Calculated properties

* FeMo5 (#12): MACE-MPA-0 (machine-learned potential) lowest optical-branch frequency at the BZ center (negative for an imaginary mode) 125.8 cm-1
* MnCuO2 (#2), +2% biaxial strain in the (001) plane: HSEsol calculated E_g 1.94 eV
* PtZrMoSe6 (P3m1): LDA N(E) within ~0.2 eV of E_F 0.277 states/eV per atom
* LiGe2 (R-3m): GGA-PBEsol theoretical density 4.444 g/cm^3, mean distance to the closest neighbouring atom 2.572 Å, cell length a 3.885 Å, average distance from the Li site to its 8 nearest neighbors 2.759 Å
* ordered W0.5Mo0.5SSe (#187): LDA formation energy per atom -0.85 eV/atom
* CuNi6Rh (#123): PET-OMat-S (machine-learned potential) formation energy per atom 0.02 eV/atom
* FePd2Ni (#123), +2% biaxial strain in the (001) plane, other dimensions held: HSE calculated E_g 0.00 eV
* V2MnBaK2O8 (#164), +1% biaxial strain in the (11-20) plane: PBEsol+DMFT long-time d-shell moment in the paramagnet (maximum over sites) 4.776 Bohr magnetons, largest instantaneous d-shell magnetic moment 4.800 Bohr magnetons
* chalcopyrite AgAlSe2 (I-42d), -0.8% uniaxial strain along [110]: MS2 calculated direct gap E_g,dir 1.668 eV; vs observed: unstrained AgAlSe2 (chalcopyrite, I-42d): band gap = 2.55 eV
* Pb2MgS3 (I4/mmm), on the lattice of Pb2CdS3: r²SCAN mean distance to the closest neighbouring atom 2.623 Å, average distance from the Mg site to its 6 nearest neighbors 2.797 Å
* Cr3V3Sb2 (#155), at 10 GPa: PBEsol+DMFT long-time d-shell moment in the paramagnet (maximum over sites) 0.283 Bohr magnetons, largest instantaneous d-shell magnetic moment 2.005 Bohr magnetons, quasiparticle mass renormalization 1.317
* WTeO6 (#65): GGA-PBEsol (remark: doubtful) orientationally averaged effective hole mass (harmonic average) 1.684 mₑ